compound, symmetry, case, method, strain component in the direction normal to (0001) [%]
β-quartz SiO₂, -, under biaxial strain of +1.6% in the (0001) plane, DFT (PBEsol), -1.954
In₂BAs₃, P3m1, under biaxial strain of +2% in the (0001) plane, DFT (PBE), -0.972
MgZnO2, P3m1, +2% biaxial strain in the (0001) plane, DFT (PBE), -2.207
ordered Ta₀.₅Nb₀.₅C, P-6, under biaxial strain of -1.5% in the (0001) plane, DFT-LDA, 1.177
SnSi₂Ge₃, P3m1, under biaxial strain of +1% in the (0001) plane, r2SCAN meta-GGA, -0.371
LaLuAl₂O₆, R32, under biaxial strain of +2% in the (0001) plane, DFT (PBE), -0.913
ordered Hf₀.₅Zr₀.₅C, R-3m, under biaxial strain of +1% in the (0001) plane, DFT (PBE), -0.534
Ru₃Co₂Ga₅, R-3m, under biaxial strain of +1.5% in the (0001) plane, DFT (PBE), -1.138
Lu₂Ni₁₂P₇, P-6, under biaxial strain of +4.5% in the (0001) plane, DFT (PBEsol), -4.893
HfWN2, P-6m2, -1.2% biaxial strain in the (0001) plane, DFT (PBE), 1.034
DyFeCo₄, P-6m2, under biaxial strain of -1% in the (0001) plane, DFT (PBEsol), 0.434
ordered W₀.₅Mo₀.₅S₁.₅Te₀.₅, P3m1, under biaxial strain of +2% in the (0001) plane, PBE+D3(BJ), -0.683